Calculated properties

- MoTaAs3 (space group C2/m): MACE-MPA-0 (machine-learned potential) heat of formation -0.32 eV atom⁻¹
- Rb2TiBr6 (space group Fm-3m): HSE06 hybrid DFT GH 5.40 GPa, Hill-averaged Young's modulus 13.77 GPa, C11 15.24 GPa, C12 7.74 GPa, C44 6.89 GPa, Poisson's ratio (Hill) 0.276
- Hf2RePt (space group Cmmm): DFT (PBEsol) elastic Debye temperature θD 280.5 K
- Zr3Fe2Ir (space group P4/mmm): PET-OMat-S (machine-learned potential) mean atomic volume 16.7 Å3/atom